In substituting for Ge in the amorphous Ti0.50(Si,Ge)0.50 contact film on Si0.5Ge0.5 (site 11 with 4 Ti, 2 Ge and 1 Si neighbors, wide sample 4)
functional: HSE06 (VASP, unrelaxed, spin orbit: False)
E_seg (bulk → site): -0.94 eV
ΔΦBn: 0.011 eV

Rh Σ5(310) GB with B inserted into cavity 1
functional: r2SCAN (our DFT code, on a learned potential's structure, coarse mesh)
ΔE_seg per defect: -1.09 eV
interfacial energy of the grain boundary: 0.71 J/m^2

amorphous Ti0.50Si0.50 contact on Si (wide sample 7) with P in place of the Si atom at site 23 in the film (adjacent to 7 Ti and 2 Si)
functional: HSE06 + SOC
E_seg (bulk → site): -0.7 eV
ΔΦBn: -0.004 eV

boron migrating along Si⁰-Si¹⁺-O at the interface between (110)-oriented silicon and SiO2 (structure E with a charge of +1, entry no. 47, 2.34 Å Si-Si bond, 145° Si-O-Si angle)
functional: HSE06 (VASP, on relaxed structures, arrangements: 3)
energy of formation relative to the atom in the silicon crystal and an identically charged host: 1.98 eV

oxygen on Zr(0001)
functional: r2SCAN (our DFT code, four layers)
Ead of O at 1/4 ML coverage: -6.30 eV

oxygen on Nb(110) at -2% strain
functional: HSE06 (our DFT code, free layers: 2, k points: 12, layers: 4)
Ead of O at 1/4 ML coverage: -4.74 eV
change in surface work function upon adsorption of 1/4 ML: -0.19 eV

O/Os(0001) at +5% strain
functional: BEEF-vdW (Quantum ESPRESSO, free layers: 2, k points: 12, layers: 4)
energy of adsorption of additional oxygen from 1/2 up to 1 monolayer coverage: -1.81 eV

As substituting for Si in atomic layer 2 (site 3, coordinated by 1 Ti, 2 Ge and 2 Si) in sample 2 of an amorphous Ti0.62(Si,Ge)0.38 contact on Si0.5Ge0.5
functional: r2SCAN (our DFT code, on VASP's structure, k points: 4)
E_seg (bulk → site): -0.84 eV
ΔΦBn: -0.100 eV